{"compound": "Nb₃AlC₂", "space_group": "#194", "method": "r2SCAN+rVV10", "near-Fermi-level density of states (DOS, window half-width ≈ 0.4 eV) [states/eV per atom]": 0.267}
{"compound": "CrSi₄NbN₆", "space_group": "#164", "method": "LAK", "near-Fermi-level density of states (DOS, window half-width ≈ 0.4 eV) [states/eV per atom]": 0.221, "spin polarisation of the electronic states near the Fermi level [%]": -8.66, "maximum local spin moment [μB]": 4.201}
{"compound": "AlB₃As₄", "space_group": "#44", "method": "LAK", "near-Fermi-level density of states (DOS, window half-width ≈ 0.4 eV) [states/eV per atom]": 0.130}
{"compound": "Ti₅Sn₃", "space_group": "#193", "method": "PW91", "near-Fermi-level density of states (DOS, window half-width ≈ 0.4 eV) [states/eV per atom]": 0.967}
{"compound": "SnPbGe₂P₂As₂", "space_group": "#8", "method": "PBE", "near-Fermi-level density of states (DOS, window half-width ≈ 0.4 eV) [states/eV per atom]": 0.329}
{"compound": "HfNbV₂O₈", "space_group": "#12", "system": "non-spin-polarized", "method": "MS2", "remark": "doubtful", "near-Fermi-level density of states (DOS, window half-width ≈ 0.4 eV) [states/eV per atom]": 0.806}
{"compound": "NbV₂WSi₈", "space_group": "#47", "system": "external pressure of 8 GPa", "method": "AM05", "near-Fermi-level density of states (DOS, window half-width ≈ 0.4 eV) [states/eV per atom]": 0.329}
{"compound": "Ti₃AlSi₂", "space_group": "#194", "method": "optB88-vdW", "near-Fermi-level density of states (DOS, window half-width ≈ 0.4 eV) [states/eV per atom]": 0.595}
{"compound": "Ag₂CuIn", "space_group": "#156", "system": "external pressure of 2 GPa", "method": "PBE", "near-Fermi-level density of states (DOS, window half-width ≈ 0.4 eV) [states/eV per atom]": 0.294}
{"compound": "Nb₃WO₈", "space_group": "#71", "system": "ε_[010] = -1.5%, uniaxial", "method": "PBEsol", "near-Fermi-level density of states (DOS, window half-width ≈ 0.4 eV) [states/eV per atom]": 0.467, "strain energy [meV atom⁻¹]": 4.447, "stress along the uniaxial loading direction (positive for tension) [GPa]": -7.817}
{"compound": "InCuO", "space_group": "#93", "method": "r2SCAN", "near-Fermi-level density of states (DOS, window half-width ≈ 0.4 eV) [states/eV per atom]": 0.280}
{"compound": "NaMo6Se8", "space_group": "R-3", "system": "at 8 GPa", "method": "PBEsol", "near-Fermi-level density of states (DOS, window half-width ≈ 0.4 eV) [states/eV per atom]": 0.507}
{"compound": "Co₂Pd₃Si₁₀", "space_group": "#139", "method": "revTPSS", "near-Fermi-level density of states (DOS, window half-width ≈ 0.4 eV) [states/eV per atom]": 0.254}
{"compound": "NbW₆MoPt₄", "space_group": "#6", "system": "+2% (010) biaxial strain, out-of-plane dimension fixed", "method": "PBEsol", "near-Fermi-level density of states (DOS, window half-width ≈ 0.4 eV) [states/eV per atom]": 0.734, "strain energy [meV atom⁻¹]": 24.34, "avg. in-plane stress (+ = tension) [GPa]": 12.02}
{"compound": "Hf₆ZrC₄N₃", "space_group": "#160", "method": "r2SCAN", "near-Fermi-level density of states (DOS, window half-width ≈ 0.4 eV) [states/eV per atom]": 0.191}
{"compound": "MnFeNi6", "space_group": "Cmmm", "system": "+3% biaxial strain in the (001) plane", "method": "LDA", "near-Fermi-level density of states (DOS, window half-width ≈ 0.4 eV) [states/eV per atom]": 1.004, "spin polarisation of the electronic states near the Fermi level [%]": -16.30, "maximum local spin moment [μB]": 3.082}